HSE06 predicts that VCoS<sub>3</sub> (P2<sub>1</sub>/m, no. 11) has a density of states within about 0.4 eV of the Fermi level of 0.233 states/eV per atom.
r2SCAN gives Pd substituting for Ru in LaRu2Ga2 (I4/mmm) (1 in 10) a density of states within about 0.4 eV of the Fermi level of 0.623 states/eV per atom.
r2SCAN+SOC gives Ga<sub>2</sub>Ag<sub>2</sub>Ca (P4/nmm, no. 129) a density of states within about 0.4 eV of the Fermi level of 0.417 states/eV per atom.
r2SCAN+rVV10 gives Ni substituting for Ir in IrAg2CuAl4 (P3m1) (1 in 4) a density of states within about 0.4 eV of the Fermi level of 0.220 states/eV per atom.
PBEsol predicts that a neutral Mn vacancy (4-fold site) in FeMn2S4 (Cm) (28-atom cell) has a density of states within about 0.4 eV of the Fermi level of 0.656 states/eV per atom, a spin polarisation near the Fermi level of 39.15 %, a net spin moment of the cell of 2.886 μB and a largest spin moment on one atom of 3.530 μB.
HSE06 gives Al2CeGe2 (P-3m1, No. 164) (remark: doubtful: the cells may be in different spin or electronic states, so their differences needn't come from the stated change) a density of states within about 0.4 eV of the Fermi level of 0.595 states/eV per atom, a spin polarisation near the Fermi level of 59.12 % and a largest spin moment on one atom of 1.051 μB.
r2SCAN predicts that Pd<sub>12</sub>TiZr<sub>3</sub> (P-3m1, no. 164) has a density of states within about 0.4 eV of the Fermi level of 0.256 states/eV per atom and an energy of mixing from TiPd3 and ZrPd3 in the P63/mmc structure of 6.510 meV/atom.
HSE06 gives Hf substituting for Zr (site 1 of 3) in Zr5NbC5 (C2/m) (1 in 15) a density of states within about 0.4 eV of the Fermi level of 0.256 states/eV per atom.
r2SCAN gives a neutral La self-interstitial in Pt<sub>4</sub>La<sub>3</sub>Ge<sub>2</sub>Si<sub>2</sub> (Immm, no. 71) (33-atom cell) a density of states within about 0.4 eV of the Fermi level of 0.552 states/eV per atom.
HSE06+D3(BJ) gives Sc replacing vanadium in 1T-VSe<sub>2</sub> (P-3m1, no. 164) (1 in 9) a density of states within about 0.4 eV of the Fermi level of 0.269 states/eV per atom, a spin polarisation near the Fermi level of 43.43 %, a net spin moment of the cell of 8.37 μB and a largest spin moment on one atom of 1.588 μB.
r2SCAN predicts that Ga replacing In in In<sub>2</sub>Pd<sub>4</sub>Mg<sub>3</sub> (P-3m1, no. 164) (1 in 8) has a density of states within about 0.4 eV of the Fermi level of 0.353 states/eV per atom.
LDA predicts that In<sub>4</sub>Co<sub>2</sub>La<sub>3</sub> (P3, no. 143) has a density of states within about 0.4 eV of the Fermi level of 0.858 states/eV per atom.
r2SCAN gives LuY<sub>7</sub>AsP<sub>3</sub>Te<sub>4</sub> (C2/m, no. 12) (far pair) a density of states within about 0.4 eV of the Fermi level of 0.344 states/eV per atom.
PBEsol predicts that a neutral Bi-on-Sc antisite (site 2 of 2) in BiSc<sub>2</sub>Te (R3m, no. 160) (28-atom cell) has a density of states within about 0.4 eV of the Fermi level of 0.581 states/eV per atom.
optB88-vdW gives Cl replacing Se (next to 1 Ir and 2 Sn) in SnIrSe<sub>4</sub> (C2/m, no. 12) (1 in 24) a density of states within about 0.4 eV of the Fermi level of 0.556 states/eV per atom.
r2SCAN predicts that Lu replacing Zr in ZrS (P4/nmm, no. 129) (1 in 16) has a density of states within about 0.4 eV of the Fermi level of 0.571 states/eV per atom.
r2SCAN+D3(BJ) predicts that a neutral vacant S site (site 5 of 8) in VWTa<sub>2</sub>S<sub>8</sub> (P3m1, no. 156) (36-atom cell) (remark: doubtful: the cells may be in different spin or electronic states, so their differences needn't come from the stated change) has a density of states within about 0.4 eV of the Fermi level of 0.471 states/eV per atom, a spin polarisation near the Fermi level of 8.32 % and a net spin moment of the cell of 3.068 μB.
mBEEF gives In<sub>3</sub>Pt<sub>2</sub>Ca<sub>3</sub> (P31m, no. 157) a density of states within about 0.4 eV of the Fermi level of 0.523 states/eV per atom.
r2SCAN gives a neutral vacant Se site (site 5 of 6) in a sheet of SnTiSSe<sub>3</sub> (36-atom cell) a density of states within about 0.4 eV of the Fermi level of 0.195 states/eV per atom.
HSE06 predicts that Pt<sub>4</sub>Zr<sub>3</sub> (R-3, no. 148) has a density of states within about 0.4 eV of the Fermi level of 0.427 states/eV per atom.
GFN1-xTB (tight binding) gives In replacing Sn in SnSi<sub>7</sub> (P2<sub>1</sub>/m, no. 11) (1 in 8) a density of states within about 0.4 eV of the Fermi level of 0.183 states/eV per atom.
PBEsol gives a neutral Au self-interstitial in AuHf<sub>4</sub>S<sub>8</sub> (I-4m2, no. 119) (26-atom cell) a density of states within about 0.4 eV of the Fermi level of 0.321 states/eV per atom.
r2SCAN predicts that Ta substituting for Nb (6-fold site) in Nb2V2C3 (R3m) (1 in 8) has a density of states within about 0.4 eV of the Fermi level of 0.549 states/eV per atom.
TPSS predicts that a neutral vacant Ti site (site 2 of 2) in IrTi<sub>2</sub>WO<sub>8</sub> (Cmm2, no. 35) (24-atom cell) has a density of states within about 0.4 eV of the Fermi level of 0.368 states/eV per atom.